tetragonal zirconium tantalum carbide (ZrTa<sub>3</sub>C<sub>4</sub>) (space group I4/mmm, No. 139) was studied in r²SCAN, where its mass per unit volume equals 12.30 g/cc, its energy relative to competing phases equals 17 meV per atom, its E<sub>coh</sub> per atom equals 8.28 eV/atom and its DOS at E<sub>F</sub> equals 0.29 per eV per atom.
Mg6WN8Se (space group Pm) was studied in r²SCAN, where its average volume per atom equals 12.5 Å³ per atom.
Fe5Ga3 (space group Cmmm) was studied in r²SCAN+DMFT at 600 K with a fixed double counting, where its relative change in resistivity for a tenfold reduction in the assumed scattering rate equals 4 %, its paramagnetic PF (DMFT, 600 K) equals 0.0 μW/(cm K²) and its electronic thermal conductivity at 600 K from DMFT equals 9.9 W m⁻¹ K⁻¹.
Within r²SCAN, tetragonal BaLaCuO<sub>2</sub>(BO<sub>3</sub>) (space group P4bm, No. 100) is found to have an α<sub>V</sub>/3 at room temperature (r2SCAN, full QHA) of 13.2 ×10⁻⁶ K⁻¹ and a fraction of the positive contribution to thermal expansion canceled by modes with negative Grüneisen parameters at room temperature (r2SCAN) of 0.00 %.
hexagonal hafnium titanium gallium antimonide (Hf<sub>3</sub>Ti<sub>7</sub>Ga<sub>3</sub>Sb<sub>3</sub>) (space group P-62m, No. 189) was studied in r²SCAN, where its shear modulus of elasticity equals 65 GPa and its elastic modulus equals 167 GPa.
spinel nickel orthogermanate (temperature: 300, grain: 50, mass of: Ge, mass: 300.0) was studied in Boltzmann equation in r²SCAN+U, with Ge's mass set to 300, where its average phonon linewidth-to-frequency ratio at room temperature from the r2SCAN+U Boltzmann transport equation with the mass of one element modified equals 0.98 %, its coherence fraction κ<sub>C</sub>/κ<sub>L</sub> at room temperature (r2SCAN+U, BTE, one element's mass changed) equals 1.46 %, its relative contribution of four-phonon processes to the scattering of heat-carrying modes at room temperature, from the r²SCAN+U Boltzmann transport equation with the atomic mass of one element modified equals 3.0 % and its mean free path above which phonons carry half of the heat at room temperature (Boltzmann transport equation, r²SCAN+U, altered mass for one element) equals 328.2 nm.
Within AMSET (r²SCAN's bands fitted to HSE06's, with spin-orbit coupling), Mg2Zn3SeS4 (space group I-4m2) is found to have a Seebeck coefficient calculated with AMSET at room temperature and a hole concentration of 10¹⁹ cm⁻³ of 429 μV K⁻¹, an intrinsic hole–polar-phonon scattering rate at room temperature of 76.4 per ps and a fraction of hole scattering due to polar phonons in the pure crystal at room temperature of 86 %.
monoclinic iron indium silicide (Fe<sub>8</sub>In<sub>2</sub>Si) (space group C2/m, No. 12) was studied in r²SCAN, where its shear modulus of elasticity equals 50 GPa and its elastic modulus equals 134 GPa.
Within r²SCAN+rVV10, ThHf4N6 (space group Cmcm) is found to have a smallest principal value of ħω_p of 2.37 eV, an intermediate-to-maximum principal plasma frequency ratio of 0.63, a total solar absorptance of a smooth, flat surface of 56 %, a luminous transmittance in daylight (10 nm film) of 79 %, a negative of the ratio of the real to the imaginary part of the permittivity at 633 nm of 0.00 and a reflectance at 633 nm of 33 %.
cubic ordered Zr<sub>0.25</sub>Ti<sub>0.75</sub>N (space group Pm-3m, No. 221) was studied in isotropic Eliashberg theory in r²SCAN, where its superconducting T<sub>c</sub> within the isotropic approximation to Eliashberg theory equals 14.9 K.
orthorhombic Sc<sub>4</sub>GeTe<sub>3</sub> (space group Cmmm, No. 65) was studied in GGA-PBEsol, where its average volume per atom equals 23.5 Å³ per atom.
monoclinic Lu<sub>3</sub>Se<sub>2</sub>S<sub>2</sub> (space group C2/m, No. 12) was studied in r²SCAN+rVV10, where its K<sub>0</sub> equals 62 GPa.
MnB4 (space group Pnnm) (gap: HSE06) was studied in Meep, on r²SCAN, where its best focus (BF) difference between two pitches on the photomask equals 5.4 nm and its photomask dense-line image contrast equals 96.9 %.
MgIn2Te4 (space group I-4) was studied in r²SCAN+rVV10, where its average volume per atom equals 35.3 Å³ per atom.
Within r²SCAN, tetragonal silver mercury aluminum telluride (AgHg<sub>2</sub>AlTe<sub>4</sub>) (space group I-4, No. 82) is found to have a shear modulus of elasticity of 15 GPa and an elastic modulus of 41 GPa.
Within optB86b-vdW, trigonal silicon monotelluride (SiTe) (space group P-3m1, No. 164) is found to have a ΔH<sub>f</sub> of 0.06 eV/atom.
zinc-blende carborundum was studied in r²SCAN+rVV10, where its K<sub>0</sub> equals 229 GPa. As measured, it has a bulk modulus of 220 GPa (β).
the orthorhombic Pd-In-Sn compound PdInSn<sub>2</sub> (111) surface (space group Cmce, No. 64) was studied in r²SCAN+rVV10, where its workfunction equals 4.28 eV.
Within Eliashberg theory (on r²SCAN's linear response, with PBEsol's spin-orbit correction), hexagonal Y-Re-Al compound Y<sub>2</sub>ReAl<sub>3</sub> (space group P6<sub>3</sub>/mmc, No. 194) is found to have a Sommerfeld coefficient γ (r2SCAN, SOC-corrected where applicable) of 6.89 mJ/(mol K²), an anisotropic Eliashberg T<sub>c</sub> (r2SCAN, with any spin-orbit correction) of 0.0 K, a r2SCAN e-ph coupling parameter λ (incl. SOC correction, if any) of 0.27, a r2SCAN superconducting transition temperature from isotropic Eliashberg theory including any spin-orbit correction of 0.0 K, an electron–phonon coupling constant times mean square phonon energy of 132 meV² and a logarithmic moment ω<sub>log</sub> of the Eliashberg spectral function at the r2SCAN level, after any spin-orbit correction of 17.9 meV.
Ba2OTe (space group P4/nmm) was studied in PBEsol, with HSE06's band energies, where its μ<sub>p</sub> along the axis of maximum hole mobility, from full matrix elements equals 15 cm²/Vs, its abs(S) at n<sub>h</sub> = 10¹⁸ cm⁻³ (same model) equals 540 μV K⁻¹, its hole DOS effective mass from the HSE06 band structure equals 1.58 m₀, its μ<sub>e</sub> ⊥ c (tetragonal, trigonal or hexagonal) equals 54 cm²/Vs, its n-type weighted mobility μ<sub>n</sub>(m<sub>d</sub>*/m<sub>0</sub>)^(3/2) equals 13 cm²/Vs and its weighted hole mobility μ(m*<sub>DOS</sub>/m<sub>e</sub>)^(3/2) equals 25 cm²/Vs.
The (201) surface plane of monoclinic hafnium titanium carbide (Hf<sub>2</sub>Ti<sub>2</sub>C<sub>3</sub>) (space group C2/m, No. 12) was studied in r²SCAN, where its specific surface energy equals 2.34 J/m^2.
orthorhombic indium antimony telluride (In<sub>3</sub>SbTe<sub>2</sub>) (space group Immm, No. 71) was studied in r²SCAN+rVV10, where its ΔH<sub>f</sub> equals -0.32 eV/atom.
Within Boltzmann equation in the hybrid HSE06, Lu3Os3Ga8Sb (space group Pm-3m) (remark: without scattering by electrons; metallic, and in good metals electrons carry most of the heat; the lattice part leaves out scattering by electrons, so may be too high) is found to have an anisotropy factor κ<sub>lat</sub>(max)/κ<sub>lat</sub>(min) at room temperature from the BTE with the HSE06 hybrid functional of 1.00, a smallest eigenvalue of the HSE06 κ<sub>l</sub> tensor at room temperature of 2.71 W m⁻¹ K⁻¹ and a HSE06-BTE ⟨κ<sub>l</sub>⟩ at room temperature of 2.71 W m⁻¹ K⁻¹.
trigonal magnesium niobium oxide (Mg<sub>3</sub>Nb<sub>6</sub>O<sub>11</sub>) (space group P-3m1, No. 164) was studied in DD-RSH-CAM with spin-orbit coupling, where its calculated difference between the lowest direct and fundamental band gaps (E<sub>dir</sub> − E<sub>g</sub>) in DD-RSH-CAM equals 0.50 eV.